Calculated properties

Formula & Case & Functional & Remark & Mixing energy relative to isostructural WMoO4 and WMoS4 sheets [meV atom⁻¹] \\
\hline
WMoS3O & sheet & TPSS & doubtful: it includes the strain energy of another functional's geometry & 43.52 \\
MoWSO3 & two-dimensional crystal & DFT (PBEsol) & - & 38.08 \\